First-principles data

We ran EV93 on NaCaBN2 in I-4m2 and found that its mean electronic dielectric constant ε_∞ is 2.916, its isotropically averaged refractive index n(λ → ∞) is 1.708 and its birefringence Δn (n_e − n_o) is 0.177. When CdCl3 in C2, #5 is calculated with DFT (PBEsol), the mean electronic dielectric constant ε_∞ is 2.999 and the isotropically averaged refractive index n(λ → ∞) is 1.732. When Ca2SiSe4 in Ama2, #40 is calculated with EV93, the mean electronic dielectric constant ε_∞ is 5.570 and the isotropically averaged refractive index n(λ → ∞) is 2.360. We ran r2SCAN meta-GGA on Na3Tl2Br5 in C2/m, #12 and found that its mean electronic dielectric constant ε_∞ is 3.397 and its isotropically averaged refractive index n(λ → ∞) is 1.843.